hybrid DFT (HSE06) run on Ga₄Al₃InAs₆Sb₂ (space group Cm, monoclinic) (remark: doubtful: it includes the strain energy of another functional's geometry) finished: formation energy referenced to the Cmm2 phases of Ga₂Al₂As₃Sb and Ga₂In₂As₃Sb = 5.785 meV/atom
DFT (r2SCAN) run on Ga4AlIn3As6Sb2 (space group Cm) finished: formation energy referenced to the Cmm2 phases of Ga₂Al₂As₃Sb and Ga₂In₂As₃Sb = 6.255 meV/atom
DFT (PBEsol) run on Ga₂AlInAs₃Sb (space group Cm, monoclinic) finished: formation energy referenced to the Cmm2 phases of Ga₂Al₂As₃Sb and Ga₂In₂As₃Sb = 4.048 meV/atom